First-principles data

Q: What does r2SCAN give for RhNi$_{2}$Co in Ama2, orthorhombic?
A: The C$_{44}$ is 87.8 GPa, the C$_{55}$ is 77.5 GPa and the C$_{66}$ is 63.1 GPa.

Q: What does r2SCAN give for Ru$_{3}$Hf$_{3}$GeSi$_{2}$ in P$\bar{6}$2m, hexagonal?
A: The principal component of the electric field gradient at the hafnium site is -6.14 ×10²¹ V/m², the asymmetry parameter of the electric field gradient at Hf is 0.41, the absolute value of the nuclear quadrupole coupling constant of hafnium is 501 MHz, the Hf NQR frequency ν$_{NQR}$ (highest line) is 105 MHz, the principal component of the electric field gradient at the ruthenium site is 3.82 ×10²¹ V/m² and the asymmetry parameter of the electric field gradient at Ru is 0.16.

Task: estimate the r2SCAN+U result for Cr$_{2}$Mn$_{3}$Ge$_{3}$O$_{12}$ in Ia$\bar{3}$d, cubic.
Answer: spin splitting between the valence band edges 1.67 eV and energy of the other spin channel's band edge above the conduction band minimum 0.21 eV

Q: What does r2SCAN+rVV10 give for K2UTe3 in C2/m?
A: The maximum sphere-projected spin moment is 2.26 Bohr magnetons.

Q: What does r2SCAN give for CrV$_{3}$B$_{4}$ in Pmm2, orthorhombic?
A: The mean atoms-in-molecules (AIM) charge on V is 1.11 e, the mean atoms-in-molecules (AIM) charge on Cr is 0.74 e and the mean atoms-in-molecules (AIM) charge on B is -1.02 e.

Q: What does r2SCAN give for Ag$_{2}$ScYGe$_{2}$ in P3m1, trigonal?
A: The absorption cross section per unit volume of a small sphere in water from 400 to 700 nm is 12 μm²/μm³ and the absorption cross section per unit volume of a small sphere in water from 700 to 1350 nm is 2.4 μm²/μm³.

Q: What does r2SCAN give for ZnRu$_{4}$Zr$_{3}$ in P4/mmm, tetragonal?
A: The cell volume per atom is 16.3 Å^3/atom.

Q: What does r2SCAN give for GaNi$_{2}$SeS$_{2}$ in P1, triclinic?
A: The C$_{44}$ is 26.2 GPa, the C$_{55}$ is 29.5 GPa, the C$_{66}$ is 38.1 GPa, the C$_{14}$ is -7.6 GPa, the C$_{15}$ is 14.9 GPa and the C$_{16}$ is 3.0 GPa.